* triclinic C26H30O10 (P-1, #2): r2SCAN+rVV10 shifted to the HSE06 gap photon energy hν at the 1 per micron onset of direct absorption 3.26 eV, calculated offset of the absorption onset above the band gap 0.10 eV, photon energy hν at the 10 per micron onset of direct absorption 3.45 eV, direct absorption coefficient at 589 nm 0.00 per μm, η_max of an ideal 0.5 μm thick solar cell (direct transitions only) 2.4 %
* tetragonal MgFe2NiC (P4/mmm, #123): r²SCAN per-atom electron population of the occupied Fe(3d) states 6.7, DOS-weighted average of E − E_F over occupied Fe 3d states -2.61 eV, per-atom electron population of the occupied Ni(3d) states 8.8, DOS-weighted average of E − E_F over occupied Ni 3d states -2.03 eV, per-atom electron population of the occupied C(2p) states 3.7, DOS-weighted average of E − E_F over occupied C 2p states -5.18 eV
* monoclinic UTe2I2 (C2/m, #12): r2SCAN+rVV10 net spin moment 0.00 Bohr magnetons per atom
* orthorhombic CaMg3 (Cmcm, #63): r²SCAN density of states at the Fermi level 0.52 per eV per atom
* rhombohedral CuAsS2 (R-3, #148): r²SCAN CBM effective mass 1.70 m0
* CsTcF6 (R-3m): r²SCAN mean atoms-in-molecules (AIM) charge on Cs 0.97 e, mean atoms-in-molecules (AIM) charge on Tc 2.72 e, mean atoms-in-molecules (AIM) charge on F -0.61 e
* monoclinic La2Zn2Si (C2/m, #12): r²SCAN elastic constant C46 -2.0 GPa
* Cs2Pd3Te4 (Fmmm): r2SCAN+rVV10 mean atoms-in-molecules (AIM) charge on Cs 0.77 e, mean atoms-in-molecules (AIM) charge on Pd -0.20 e, mean atoms-in-molecules (AIM) charge on Te -0.24 e